{"compound": "amorphous phase of InGaZnO4 (270 K/ps quench)", "system": "O atom (bonded to 3 In and 1 Ga; to 2 In and 1 Ga without the defect; 3.60 Å from the defect) at interstitial H (charge +1; as a hydroxyl; nearest metals In at 2.7 Å, Zn at 2.8 Å, In at 2.8 Å, In at 3.1 Å and In at 3.1 Å)", "method": "LAK on r2SCAN geometries", "remark": "such values missed their lab check; a learned potential made the glass; includes a lasting rearrangement of the glass", "¹⁷O NMR quadrupolar coupling parameter C_Q [MHz]": -2.85}